Calculated properties

With HISS, we obtain for substitutional tin (Sn_In) with additional hydrogen near the a-HfO<sub>2</sub>/a-In<sub>3</sub>GaZn<sub>2</sub>O<sub>8</sub> heterointerface (a-In<sub>3</sub>GaZn<sub>2</sub>O<sub>8</sub> side of interface 1, d = 1.5 Å) (remark: one site in one model; the same calculation in HSE06 missed its lab check) a thermodynamic transition level ε(+2/0) relative to the valence band maximum of amorphous In<sub>3</sub>GaZn<sub>2</sub>O<sub>8</sub> of 3.02 eV.